First-principles data

Task: estimate the MS2 result for Nb7Co [Pm-3].
Answer: D(E) averaged from about 0.2 eV below to about 0.2 eV above EF 1.128 states/eV per atom

Q: What does DFT (PBEsol) give for rhombohedral Na₂InBiI₆ [R3, #146] (+0.5% biaxial strain in the (0001) plane)?
A: The V/N is 40.6 Å³ per atom.

Q: What does r2SCAN meta-GGA give for monoclinic K₂InGaSb₂ [Cm, #8]?
A: The formation energy is -0.46 eV/atom.

Q: What does r2SCAN meta-GGA give for monoclinic HfSc₅Ru₈In₂ [P2/m, #10]?
A: The D(E) averaged from about 0.4 eV below to about 0.4 eV above EF is 0.753 states/eV per atom, the Voigt–Reuss–Hill shear modulus is 74.12 GPa, the polycrystalline Young's modulus (Hill) is 193.6 GPa, the νH is 0.306, the longitudinal sound speed in the polycrystalline material is 5.388 km/s and the transverse elastic wave velocity in the polycrystal is 2.848 km/s.

Task: estimate the HSE06 hybrid DFT result for rhombohedral C₆H₁₈Cr₂N₁₂ [R3̄, #148] (-0.8% uniaxial strain along [1-100]) (remark: doubtful).
Answer: mh* (harmonic average over directions) 6.041 m0

Task: estimate the DFT (PBEsol) result for cubic AlYAg₂ [Fm3̄m, #225].
Answer: bulk modulus B0 95 GPa

Q: What does HSE06 hybrid DFT give for Cu3P2O8 [P-1] (remark: not the ground state)?
A: The calculated band gap is 3.38 eV.

Task: estimate the PET-OMat-S+D3(BJ) (machine-learned potential) result for trigonal In₃Ga₅Se₅S₃ [P3m1, #156] (+0.75% biaxial strain in the (0001) plane).
Answer: strain energy 0.888 meV per atom and mean in-plane stress σ∥ (positive = tensile) 0.749 GPa